Simulation summary

With GGA-PBEsol, we obtain for a Ru-for-Al substitution in AlAs (aluminum arsenide) (charge +1) a Ru self-force constant (same in all directions) of 16.3 eV/Å².